Computed values

formula	symmetry	case	method	remark	result
C3Cr2NTi2	R-3m	(11-20)-oriented surface, 4.4 Å thin film	r²SCAN+rVV10	-	vacuum work function 4.25 eV
LiRh4Sn7	Imma	pair in the far arrangement	BLYP	-	N(E) within ~0.4 eV of EF 0.431 states/eV per atom
Au3PdSn6	P21/c	-	PBEsol	-	min. internuclear distance 2.679 angstrom
Cd2S3Se2Zn3	R3m	-	LDA	-	calculated energy band gap 0.46 eV
I6LaNaTl2	R3	-	r²SCAN+rVV10	-	ΔEf -1.49 eV/atom
BeCuS2	P-4m2	-	PBEsol	doubtful: the cell and its end members may not have kept one structure	energy relative to the composition-weighted average of BeS and CuS in their F-43m forms 50.76 meV/atom
Zr2TiN	P63/mmc	(10-10) surface, 11.0 Å film	r2SCAN	-	surface formation energy 2.16 J/m^2
Mg2SeTe	R-3m	-	sX-LDA	-	calculated energy band gap 0.66 eV
WMo	Fd-3m	(111) surface, 14.5 Å film	r²SCAN+SOC	-	surface formation energy 3.71 J/m^2
HfSe3TeTi	P21/m	tantalum-on-titanium substitution (Ta_Ti), 1-in-4 replacement	r²SCAN+D3(BJ)	-	N(E) within ~0.4 eV of EF 0.401 states/eV per atom
Sc4Pd3In	R-3m	-	optPBE-vdW	-	N(E) within ~0.4 eV of EF 0.743 states/eV per atom
CaO4Tl2	Cmcm	magnesium-on-calcium substitution (Mg_Ca), 1-in-6 replacement	rev-vdW-DF2	-	calculated highest occupied to lowest unoccupied eigenvalue gap 0.000 eV
Ba4BrFN2	R-3m	sulfur-on-nitrogen substitution (S_N), 1-in-8 replacement	HSE06	doubtful	total spin moment per cell 0.000 Bohr magnetons; largest single-site spin moment (m_max) 0.000 Bohr magnetons
BaGa3Si	I4mm	neutral barium self-interstitial (Ba_i), supercell size: 45 atoms	r2SCAN	-	displacement d_max of the most displaced host atom 2.465 angstrom
PbPo2Sn	R-3m	-	PBEsol	-	volume per atom 34.3 Å3/atom
C2InSiTi4	P-6m2	germanium-on-carbon substitution (Ge_C), 1-in-8 replacement	HSE06	-	N(E) within ~0.4 eV of EF 0.328 states/eV per atom
KAsSe2	Cc	S substituting for Se (site 2 of 4), 1 in 16	mBEEF	doubtful: it includes the strain energy of another functional's geometry	substitution energy E_sub -0.13 eV
As2KPb2Rb	P3m1	neutral interstitial lithium atom (Li_i), 24-atom cell, chemical potentials of the pure elements	r²SCAN+rVV10	doubtful	defect formation energy 0.24 eV
Cu2Al5	I4/mmm	-	r2SCAN	-	N(E) within ~0.2 eV of EF 0.346 states/eV per atom
FeHfPd6	P4/mmm	neutral antisite palladium on the hafnium sublattice (Pd_Hf), supercell size: 32 atoms	TM	-	N(E) within ~0.4 eV of EF 0.777 states/eV per atom; electron spin polarization in an energy window around EF -18.19 %; total spin moment per cell 16.81 Bohr magnetons; largest single-site spin moment (m_max) 3.349 Bohr magnetons
NiSi2TiV2	R-3m	(11-20)-oriented surface, 7.4 Å thin film	r2SCAN	-	surface formation energy 1.60 J/m^2
GaIn2PSb2	P3m1	(11-20)-oriented surface, 6.5 Å thin film	r2SCAN	-	ionization potential 4.99 eV
ScPt2Si2	P4/nmm	Zr substituting for Sc, 1 in 8	r2SCAN	-	N(E) within ~0.4 eV of EF 0.409 states/eV per atom
Co3Zn	R-3m	(10-10)-oriented surface, 5.8 Å thin film	HSEsol	-	net magnetization 1.42 Bohr magnetons per atom
Hf4MgZn	P4/mmm	-	MACE-MPA-0 (machine-learned potential)	without LO-TO splitting	highest Γ-point phonon frequency 206 cm⁻¹
MoTa3W2	P2/m	-	MACE-MPA-0 (machine-learned potential)	-	wavenumber of the lowest-lying optical phonon at the Brillouin zone centre (negative if imaginary) 97.00 cm⁻¹
B4Ir3Rh3Sc2	P2/m	platinum-on-iridium substitution (Pt_Ir) (site 1 of 2), 1-in-6 replacement	PBEsol	-	N(E) within ~0.4 eV of EF 0.405 states/eV per atom
InLa3Ru	-	film, in (10-10) orientation,, ca. 13 Å thick, in the ordered crystal's own setting, outermost La sites occupied by Y	PBEsol	-	vacuum work function 3.13 eV
CdHgS2	P-4m2	(100) surface, 10.4 Å film	HSE06	-	electron affinity (EA) 4.46 eV
CsAsS3	Immm	-	PET-MAD-S 1.6 (machine-learned potential)	-	Voigt–Reuss–Hill shear modulus 4.90 GPa; Young's modulus E in the Hill approximation 12.57 GPa; highest Γ-point phonon frequency of the simulation cell 486.4 cm⁻¹; Poisson's ratio (Hill) 0.284; longitudinal sound velocity vl (polycrystalline) 2.272 km/s; transverse acoustic velocity vT in polycrystalline form 1.249 km/s
MgHgGePbP4	I-4	-	HSE06	-	conduction-band effective mass 0.08 m_0
C2N4Si	Pn-3m	silver-on-silicon substitution (Ag_Si), 1-in-4 replacement	r2SCAN	-	calculated largest Eg near the Fermi energy 3.223 eV; calculated highest occupied to lowest unoccupied eigenvalue gap 0.088 eV